DFT results

alpha-GaN, Cd–Zn defect pair (CdGa–ZnGa), charge -1, spin 1/2, about C1 symmetry, nucleus: Ga with 4 N at 1.92 to 1.95 Å, 3.54 Å from the atom with the most spin / PBEsol on HSE06 geometries (remark: the isotropic part lacks core polarization) / isotropic hf interaction constant a of ⁶⁹Ga -20.0 MHz / dipolar hyperfine coupling T(⁶⁹Ga) (A∥ = A_iso + 2T) 0.49 MHz
β-Ga2O3 (C2/m), Zn–Zn defect pair (ZnGa–ZnGa), charge -1, spin 1/2, on the Ga site with 4 O at a mean 1.84 Å and the Ga site with 4 O at a mean 1.84 Å, about Cs symmetry, nucleus: Ga with 6 O at 1.93 to 2.08 Å, 1.97 Å from the atom with the most spin / HSE06 (remark: the isotropic part lacks core polarization) / isotropic hf interaction constant a of ⁶⁹Ga -67.0 MHz / dipolar hyperfine coupling T(⁶⁹Ga) (A∥ = A_iso + 2T) 0.56 MHz